Calculated properties

When CrAsO3 [Pnma, orthorhombic] is calculated with GGA-PBE, the atomic volume is 10.7 Å³ per atom.
When NaB3C [Pnma, orthorhombic] is calculated with HSE, the theoretical direct gap E_g^dir is 2.01 eV.
We ran GGA-PBE on Rb2LiSn4 [P422, tetragonal] and found that its atomic volume is 40.4 Å³ per atom.
We ran r²SCAN on PaMn2P2 [Pnma, orthorhombic] and found that its maximum local magnetic moment is 2.86 μ_B, its volume magnetization μ_0M is 0.00 T, its abs((N_↑ − N_↓)/(N_↑ + N_↓)) at E_F is 0.0 % and its ferromagnetic stabilization energy relative to the lowest competing magnetic order is -59.4 meV per magnetic atom.
We ran r²SCAN on Ti2TaGeB4 [P3m1, trigonal] and found that its atomic volume is 10.6 Å³ per atom.
We ran r2SCAN+rVV10 on LaBiV2O8 [I-4m2] and found that its total magnetic moment per atom is 0.00 Bohr magnetons per atom.
When spinel LiGaCr4O8 (element: Li) is calculated with r2SCAN+U, the mean binding energy of lithium in the compound is 4.79 eV atom⁻¹, the mean deinsertion voltage from the starting composition to the Li-free host is 4.79 V, the volume expansion on Li insertion, relative to the empty host is 1.3 %, the energy of the fully Li-extracted structure relative to competing phases is 72 meV atom⁻¹ and the voltage averaged over the extraction of all lithium is 4.79 V.
When K2ReF6 [P-3m1, trigonal] is calculated with r2SCAN+rVV10, the modulus of rigidity is 20 GPa and the E-modulus is 51 GPa.